Calculated properties

With r²SCAN, we obtain for RhCu2BaF8 (space group C2/m) a fractional change in magnetic moment per fractional change in volume of 0.04 and a bulk modulus (K) of 30.8 GPa.
With r²SCAN, we obtain for GaIn2Au (space group R3m) a rigidity modulus of 9.5 GPa, an E of 27.1 GPa, a Poisson's ratio ν of 0.42, a mass per unit volume of 8.80 g/cm³, a bulk modulus (K) of 56.5 GPa and a Ranganathan–Ostoja-Starzewski anisotropy index of 1.6.